{"formula": "Cd2GeTe4", "sg": "I-42m", "xc": "DFT-r2SCAN", "remark": "doubtful", "hole mass (harmonic mean over directions) [m_e]": 0.328}